First-principles data

Compound & Space group & Case & Method & Remark & Result \\
\hline
molybdenum silicide (Mo$_{3}$Si) & Pm$\bar{3}$n, No. 223 & random substitution of molybdenum by fluorine, c = 6.2/100 per lattice site, or 8% relative to Mo sites only & DFT-PBEsol & many defects may have changed form on relaxing & shortest distance from F to the nearest F 2.07 Å; shortest distance from F to the nearest Si 1.76 Å; shortest distance from F to the nearest Mo 2.03 Å; shortest distance from Si to the nearest Si 3.81 Å; shortest distance from Si to the nearest Mo 2.48 Å; shortest distance from Mo to the nearest Mo 2.34 Å \\
Ir & Fm-3m & randomly placed F atoms on Ir sites, 5.8 per 100 lattice sites & DFT-PBEsol & many defects may have changed form on relaxing & shortest distance from F to the nearest F 2.16 Å; shortest distance from F to the nearest Ir 2.06 Å; shortest distance from Ir to the nearest Ir 2.57 Å \\